Q: What does PBE0-D3(BJ)/SMD//B3LYP-D4 give for the aqueous Si-H bond oxidation of SiF₃-H by H₂O₂ (with NH₃) (3 extra waters included explicitly, relative to the preassociated etchant at 1 M, multistep oxidation path) (remark: this method missed its lab check; no saddle was found, so a constrained structure stands in for it)?
A: The ΔG_TS1 referenced to the separate reactants (Si–O bond making and H transfer, T = 25 °C) is 34.4 kJ/mol.

Task: estimate the ωB97M-V/SMD//B3LYP-D4 result for the GeH₂F-SiH₃ + HO₂⁻ reaction in aqueous solution (Ge–Si bond oxidation, SiGe cluster model) (3 extra explicit H2O, [etchant] = 1 M, multistep oxidation pathway) (remark: this method missed its lab check; no saddle was found, so a constrained structure stands in for it; in ωB97M-V/SMD it lies below a neighboring minimum, so is no barrier from that side).
Answer: ΔG‡(TS1) vs. separated reactants (Ge–O formation, 25 °C) 10.5 kJ/mol

Task: estimate the PBE0-D3(BJ)/SMD//B3LYP-D4 result for the aqueous cleavage of the Sc-O bond of Sc(OH)F(H2O)-OSc(OH)2(H2O) (a cluster model of Sc2O3) by HCl (3 further explicit waters, etchant at 1 mol/L, its parts already together, a path on which the metal first binds the new group) (remark: this method missed its lab check; includes the metal's uptake of water; the metal may hold too few waters; forms with a further bridge, which can be much lower, were left out).
Answer: ΔG‡(TS1) vs. separated reactants (Sc–Cl formation, 25 °C) -81.2 kJ/mol, Gibbs energy with respect to the infinitely separated reactants of the intermediate with the bond intact and a new group other than water coordinated to the metal at 25 °C -113.7 kJ/mol and free energy of the second transition state (Sc–O bond breaking) relative to the isolated reactants at 25 °C -68.4 kJ/mol

Task: estimate the ωB97M-V/SMD//B3LYP-D4 result for the aqueous cleavage of the Si-O bond of SiH2(SiH3)-OH (a cluster model of silicon) by F⁻ (associative attack at 1 molar etchant, with 3 more water molecules included explicitly) (remark: this method missed its lab check).
Answer: ΔG‡(TS1) vs. separated reactants (Si–F formation, 25 °C) 48.0 kJ/mol and G(product complex) − G(separated reactants) at 25 °C 88.3 kJ/mol